Calculated properties

Crystal	Symmetry	Case	Theory	Remark	Result
MoWGe2Si2	P4mm, #99	2/2 SL	PBE	-	V/N 14.5 Å³ per atom
Ti2TaNbMo4	P21/m, #11	2/2 SL	MACE-MPA-0 (machine-learned potential)	-	modulus of rigidity (Hill average) 65.09 GPa; Hill-averaged Young's modulus 177.2 GPa
CoNi3Al4Si4	Cm, #8	2/2 SL	PBE	doubtful: it includes the strain energy of another functional's geometry	formation enthalpy -0.45 eV atom⁻¹
CsSnIClBr	Pmmm, #47	1/1 SL	PBEsol	-	formation enthalpy -1.30 eV atom⁻¹
Co2NiPtSi4	Pmm2, #25	2/2 SL	PET-OMat-S (machine-learned potential)	-	V/N 12.3 Å³ per atom
Al2Ga2P3N	Amm2	1 + 1 superlattice	LDA	-	average Al nearest-neighbor distance 1.929 Å
SnPbSSe	Pm, #6	2/2 SL	rVV10	-	formation enthalpy -0.58 eV atom⁻¹
InGaNAs	Pc	2 + 2 superlattice	MACE-MPA-0 (machine-learned potential)	-	modulus of rigidity (Hill average) 26.40 GPa; Hill-averaged Young's modulus 70.62 GPa; Poisson's ratio (Voigt–Reuss–Hill average) 0.337; empirical Vickers hardness estimate 3.987 GPa; polycrystalline P-wave velocity 4.288 km/s; speed of sound (shear waves, polycrystal) 2.125 km/s